DFT results

r2SCAN+rVV10 predicts that a-Zr0.57Al0.27Y0.16O1.53N0.17 (remark: a learned potential made the glass) has a mass density of 5.08 g/cm3.